{"formula": "gaseous RhCp(py)", "case": "name: (cyclopentadienyl)(pyridine)rhodium", "xc": "ωB97M-V//ωB97X-D3(BJ)", "Rh 4d share of the extra electron's orbital in the rearranged anion [%]": 55, "C 2p share of the extra electron's orbital in the rearranged anion [%]": 39, "root-mean-square radius of the extra electron's orbital in the rearranged anion [Å]": 2.0}
{"formula": "gaseous RhCp(NH3)", "case": "name: ammine(cyclopentadienyl)rhodium", "xc": "ωB97M-V//ωB97X-D3(BJ)", "remark": "the ion is at best metastable", "Rh 4d share of the extra electron's orbital in the rearranged anion [%]": 46, "Rh 5s share of the extra electron's orbital in the rearranged anion [%]": 39, "C 2p share of the extra electron's orbital in the rearranged anion [%]": 8, "share of the extra electron's orbital in the rearranged anion that lies outside the free atoms' occupied shells [%]": 4, "root-mean-square radius of the extra electron's orbital in the rearranged anion [Å]": 2.2}